Computed values

With HSE06+SOC, we obtain for hole-type charge carriers in CdZnS2 (space group #122) a Seebeck coefficient at 600 K and a carrier concentration of 1e+18 cm⁻³ of 678 μV/K, a Seebeck coefficient at 600 K and a carrier concentration of 1e+19 cm⁻³ of 480 μV/K, a Seebeck coefficient at 600 K and a carrier concentration of 1e+20 cm⁻³ of 288 μV/K and a Seebeck coefficient at 600 K and a carrier concentration of 1e+21 cm⁻³ of 121 μV/K. With HSE06+SOC, we obtain for hole-type charge carriers in Ba3MgSi2O8 (space group #147) a Seebeck coefficient at 600 K and a carrier concentration of 1e+18 cm⁻³ of 791 μV/K, a Seebeck coefficient at 600 K and a carrier concentration of 1e+19 cm⁻³ of 593 μV/K, a Seebeck coefficient at 600 K and a carrier concentration of 1e+20 cm⁻³ of 395 μV/K and a Seebeck coefficient at 600 K and a carrier concentration of 1e+21 cm⁻³ of 201 μV/K.